We ran r²SCAN+rVV10 on ZrPu3K4S8 (#166) and found that its mean Bader basin volume (K) is 20.7 Å³, its mean Bader basin volume (Pu) is 21.0 Å³, its mean Bader basin volume (Zr) is 13.5 Å³ and its mean Bader basin volume (S) is 31.6 Å³.
When InLi2NaCl6 (#146) is calculated with HSE, the calculated band gap is 5.1 eV.
When PbBa2Te3 (#71) is calculated with r²SCAN shifted to the HSE06 gap with spin–orbit coupling, the refractive index at 589 nm (along a) is 3.65, the refractive index at 589 nm (along b) is 4.54 and the refractive index at 589 nm (along c) is 3.43.
When NbSe2I2 (#12) is calculated with r²SCAN with spin–orbit coupling, the valence spin splitting is 0.00 meV, the valence spin splitting coefficient α is 0.00 eV Å, the conduction spin splitting is 0.00 meV and the conduction spin splitting coefficient α is 0.00 eV Å.